Simulation summary

Crystal & Case & Theory & Remark & Result \\
\hline
Y3Al5O12 garnet & iron-on-yttrium substitution & r²SCAN & - & d_NN(Fe–O) at q = +1 1.96 Å; Fe dopant offset from the lattice site at q = +1 0.45 Å; d_NN(Fe–O) at q = 0 2.11 Å; Fe dopant offset from the lattice site at q = 0 0.39 Å; d_NN(Fe–O) at q = -2 2.17 Å; Fe dopant offset from the lattice site at q = -2 0.46 Å \\
ferroelectric LiNbO3 & iron-on-niobium substitution & r²SCAN & this charge state isn't settled & d_NN(Fe–O) at q = +6 1.71 Å; Fe dopant offset from the lattice site at q = +6 0.82 Å; d_NN(Fe–O) at q = -4 1.96 Å; Fe dopant offset from the lattice site at q = -4 0.08 Å; d_NN(Fe–O) at q = -5 1.95 Å; Fe dopant offset from the lattice site at q = -5 0.08 Å \\